(Li, V)-codoped w-AlN with Li on 4.17% and V on 4.17% of cation sites (zero stress, one Al44Li2V2N48 SQS supercell, best unconstrained minimum-energy path found for switching 48 f.u.) was studied in r²SCAN+rVV10, where its cell volume per cation at the saddle point equals 21.32 Å3, its (c/a)_TS equals 1.618 and its computed band-gap energy (at the transition state) equals 1.06 eV.

polar orthorhombic (Pca21) Hf0.5Zr0.5O2 with Sc on 6.25% of the cation sites and compensating vacancies on 1.56% of the O sites (clamped to the polar phase's (111) plane at +2% biaxial strain, in its own lowest orientation, one quasi-random Hf15Zr15Sc2O63 cell) was studied in r²SCAN+rVV10, where its volume per cation equals 34.25 Å3 and its average in-plane stress (positive = tensile, negative = compressive) equals 6.3 GPa.

antipolar orthorhombic (Pbca) ZrO2 with Ce on 6.25% of the cation sites, with the dopants filling adjacent cation planes in turn, normal to the polar phase's c axis (stress-free, Zr30Ce2O64 cell) was studied in r²SCAN+rVV10, where its volume per cation equals 34.12 Å3.

wurtzite GaN with Sc on 50% of the cation sites (stress-free, one quasi-random Ga24Sc24N48 cell, uniform polarization reversal through the layered hexagonal structure) was studied in r²SCAN+rVV10, where its cell volume per cation at the saddle point equals 24.17 Å3, its (c/a)_TS equals 1.279 and its computed band-gap energy (at the transition state) equals 1.76 eV.

orthorhombic antipolar HfO2 (space group No. 61, Pbca) containing beryllium on 9.38% of its cation sites and charge-balancing oxygen vacancies on 4.69% of its O sites (fully relaxed Hf29Be3O61 supercell, one special quasi-random structure) was studied in r²SCAN+rVV10, where its volume per cation equals 32.80 Å3.

Within r²SCAN+rVV10, wurtzite Al0.67Sc0.33N with Mg on 2.08% of the cation sites and O on 2.08% of the anion sites (cell relaxed to zero stress, single Al31Sc16MgN47O SQS, all units switched together via the layered hexagonal phase) is found to have a cell volume per cation at the saddle point of 22.07 Å3, a (c/a)_TS of 1.294 and a computed band-gap energy (at the transition state) of 2.19 eV.

Within r²SCAN+rVV10, (Ca, Zr)-codoped w-AlN with Ca on 8.33% and Zr on 8.33% of cation sites (cell relaxed to zero stress, single Al40Ca4Zr4N48 SQS, all units switched together via the layered hexagonal phase) is found to have a cell volume per cation at the saddle point of 21.30 Å3, a (c/a)_TS of 1.274 and a computed band-gap energy (at the transition state) of 2.12 eV.

Within r²SCAN+rVV10, Cd-doped wurtzite ZnO with Cd on 41.7% of cation sites (zero stress, one Zn28Cd20O48 SQS supercell, best unconstrained minimum-energy path found for switching 48 f.u.) is found to have a cell volume per cation at the saddle point of 27.01 Å3, a (c/a)_TS of 1.554 and a computed band-gap energy (at the transition state) of 0.59 eV.

Within r²SCAN+rVV10, B-doped wurtzite Al0.67Sc0.33N with B on 16.7% of cation sites ((0001) film, -1% epitaxial strain, one Al24Sc16B8N48 SQS supercell) is found to have a volume per cation of 21.54 Å3, a c-to-a ratio of 1.538, a ū (cell-averaged internal parameter) of 0.4037 and an average in-plane stress (positive = tensile, negative = compressive) of -3.0 GPa.

Within r²SCAN+rVV10, magnesium-doped ZrO2 in the polar Pca2_1 phase, Mg on 3.12% of cation sites with compensating V_O on 1.56% of O sites (lattice-matched to the polar phase's (001) plane under +3% biaxial strain, own minimum-energy orientation, cation disorder from a single Zr31MgO63 SQS) is found to have a volume per cation of 35.09 Å3 and an average in-plane stress (positive = tensile, negative = compressive) of 8.2 GPa.

Within r²SCAN+rVV10, polar orthorhombic (Pca2_1) Hf0.5Zr0.5O2, Y on 6.25% of cation sites, Ce on 3.12% of cation sites, compensating O vacancies on 1.56% of O sites (zero pressure, single Zr15Hf14Y2CeO63 SQS realization, uniform (no nucleation or domain walls) switching via Pbcm with through-plane O displacement past the cations) is found to have a cell volume per cation at the saddle point of 33.46 Å3 and a computed band-gap energy (at the transition state) of 1.94 eV.

polar orthorhombic (Pca21) ZrO2 with Sc on 6.25% of the cation sites and compensating vacancies on 1.56% of the O sites ((111) film at +2% biaxial strain, one quasi-random Zr30Sc2O63 cell, lowest unconstrained path found for polarization reversal in 32 formula units) was studied in r²SCAN+rVV10, where its cell volume per cation at the saddle point equals 34.36 Å3 and its computed band-gap energy (at the transition state) equals 4.14 eV.

polar orthorhombic (Pca2_1) ZrO2, Al on 3.12% of cation sites, Sc on 3.12% of cation sites, compensating O vacancies on 1.56% of O sites (stress-free cell, one SQS of composition Zr30AlScO63, uniform +P to -P reversal, polar ↔ spacer layers) was studied in r²SCAN+rVV10, where its cell volume per cation at the saddle point equals 33.83 Å3 and its computed band-gap energy (at the transition state) equals 4.05 eV.

polar orthorhombic ZrO2 with Ti substituting for 6.25% of the cations (uniform switching with polar-spacer interchange, (001) film, ε_biax = +1%, one quasirandom Zr30Ti2O64 cell) was studied in r²SCAN+rVV10, where its cell volume per cation at the saddle point equals 34.46 Å3 and its computed band-gap energy (at the transition state) equals 3.63 eV.

polar orthorhombic (Pca21) ZrO2 with Al on 6.25% of the cation sites and compensating vacancies on 1.56% of the O sites ((111) film at +2% biaxial strain, one quasi-random Zr30Al2O63 cell) was studied in r²SCAN+rVV10 (remark: the polar phase is strongly distorted), where its volume per cation equals 34.20 Å3, its avg. polar displacement of anions vs. ideal fluorite lattice sites equals 0.203 Å and its average in-plane stress (positive = tensile, negative = compressive) equals 4.1 GPa.

polar orthorhombic Hf0.5Zr0.5O2 with Ce substituting for 25% of the cations (zero stress, one Hf12Zr12Ce8O64 SQS supercell, best unconstrained minimum-energy path found for switching 32 f.u.) was studied in r²SCAN+rVV10 (remark: the saddle is unconfirmed), where its cell volume per cation at the saddle point equals 35.26 Å3 and its computed band-gap energy (at the transition state) equals 2.35 eV.

Within r²SCAN+rVV10, Er-doped wurtzite AlN with Er on 50% of cation sites (fully relaxed Al24Er24N48 supercell, one special quasi-random structure) is found to have a volume per cation of 26.98 Å3, a c-to-a ratio of 1.471 and a ū (cell-averaged internal parameter) of 0.4067.

gadolinium-doped HfO2 in the polar Pca2_1 phase, Gd on 6.25% of cation sites with compensating V_O on 1.56% of O sites ((111) film, +3% epitaxial strain, one Hf30Gd2O63 SQS supercell) was studied in r²SCAN+rVV10, where its volume per cation equals 34.69 Å3, its avg. polar displacement of anions vs. ideal fluorite lattice sites equals 0.225 Å and its average in-plane stress (positive = tensile, negative = compressive) equals 8.4 GPa.

Within r²SCAN+rVV10, wurtzite Al0.75Sc0.25N with La on 16.7% of the cation sites ((0001) film at -2% biaxial strain, one quasi-random Al28Sc12La8N48 cell, uniform polarization reversal through the layered hexagonal structure) is found to have a cell volume per cation at the saddle point of 25.06 Å3, a (c/a)_TS of 1.616 and a computed band-gap energy (at the transition state) of 2.02 eV.

the polar o-phase of ZrO2 (Pca2₁) (pinned to the (111) surface mesh of the polar phase at -3% biaxial strain, own lowest-energy film orientation) was studied in r²SCAN+rVV10, where its volume per cation equals 32.72 Å3 and its average in-plane stress (positive = tensile, negative = compressive) equals -13.2 GPa.

Y-doped wurtzite Al0.67Sc0.33N with Y on 16.7% of cation sites (zero stress, one Al24Sc16Y8N48 SQS supercell, best unconstrained minimum-energy path found for switching 48 f.u.) was studied in r²SCAN+rVV10, where its cell volume per cation at the saddle point equals 25.24 Å3, its (c/a)_TS equals 1.439 and its computed band-gap energy (at the transition state) equals 2.32 eV.

Ga0.75Sc0.25N:Gd (12.5 cat%), layered hexagonal structure with the layers fixed flat (fully relaxed Ga30Sc12Gd6N48 supercell, one special quasi-random structure) was studied in r²SCAN+rVV10, where its volume per cation equals 24.78 Å3 and its c-to-a ratio equals 1.330.

Within r²SCAN+rVV10, niobium- and nitrogen-doped HfO2 in the nonpolar Pbcn o-phase (3.12% of cation sites and 1.56% of anion sites, respectively) (fully relaxed Hf31NbO63N supercell, one special quasi-random structure) is found to have a volume per cation of 36.38 Å3.

polar orthorhombic (Pca21) Hf0.5Zr0.5O2 with Gd on 3.12% of the cation sites, Ga on 3.12% of the cation sites and compensating vacancies on 1.56% of the O sites (stress-free, one quasi-random Hf15Zr15GdGaO63 cell, uniform polarization reversal with oxygen crossing the cation planes, through Pbcm) was studied in r²SCAN+rVV10 (remark: 4f levels left out), where its cell volume per cation at the saddle point equals 32.85 Å3 and its computed band-gap energy (at the transition state) equals 3.85 eV.

Sc-doped wurtzite AlN (33.3% of cations replaced), dopants in full columns along [0001] (variable-cell relaxation to zero stress, Al32Sc16N48 supercell) was studied in r²SCAN+rVV10, where its volume per cation equals 23.02 Å3, its c-to-a ratio equals 1.536 and its ū (cell-averaged internal parameter) equals 0.3943.

monoclinic (P21/c) ZrO2 with La on 6.25% of the cation sites and compensating vacancies on 1.56% of the O sites (clamped to the polar phase's (111) plane at -3% biaxial strain, in its own lowest orientation, one quasi-random Zr30La2O63 cell) was studied in r²SCAN+rVV10, where its volume per cation equals 34.65 Å3 and its average in-plane stress (positive = tensile, negative = compressive) equals -7.0 GPa.

Within r²SCAN+rVV10, Al0.83Sc0.17N:Y (12.5 cat%), layered hexagonal structure with the layers fixed flat (fully relaxed Al34Sc8Y6N48 supercell, one special quasi-random structure) is found to have a volume per cation of 22.41 Å3 and a c-to-a ratio of 1.263.

Within r²SCAN+rVV10, ferroelectric Pca21-phase Hf0.5Zr0.5O2 with uncompensated V_O (1.56% of O sites) (lattice-matched to the polar phase's (001) plane under -2% biaxial strain, own minimum-energy orientation, cation disorder from a single Hf16Zr16O63 SQS) is found to have a volume per cation of 33.44 Å3 and an average in-plane stress (positive = tensile, negative = compressive) of -0.2 GPa.

Within r²SCAN+rVV10, Al-doped wurtzite Ga0.75Sc0.25N with Al on 33.3% of cation sites (fully relaxed Ga20Al16Sc12N48 supercell, one special quasi-random structure) is found to have a volume per cation of 23.31 Å3, a c-to-a ratio of 1.574 and a ū (cell-averaged internal parameter) of 0.3866.

Within r²SCAN+rVV10, wurtzite Al0.75Sc0.25N with Hf on 2.08% of the cation sites and C on 2.08% of the anion sites (fully relaxed Al35Sc12HfCN47 supercell, one special quasi-random structure) is found to have a volume per cation of 22.65 Å3, a c-to-a ratio of 1.542 and a ū (cell-averaged internal parameter) of 0.3932.

Within r²SCAN+rVV10, scandium-doped Hf0.5Zr0.5O2 in the polar Pca2_1 phase, Sc on 12.5% of cation sites with compensating V_O on 3.12% of O sites ((111) film, +2% epitaxial strain, one Hf14Zr14Sc4O62 SQS supercell) (remark: the polar phase is strongly distorted) is found to have a volume per cation of 34.13 Å3, an avg. polar displacement of anions vs. ideal fluorite lattice sites of 0.185 Å and an average in-plane stress (positive = tensile, negative = compressive) of 5.7 GPa.

Within r²SCAN+rVV10, polar Pca2₁ HfO2 with anion-site N at 3.12% and charge-compensating O vacancies at 1.56% of the O sites (unstressed, Hf32O61N2 simulation cell, uniform polarization switching through a tetragonal intermediate structure) is found to have a cell volume per cation at the saddle point of 33.12 Å3 and a computed band-gap energy (at the transition state) of 4.06 eV.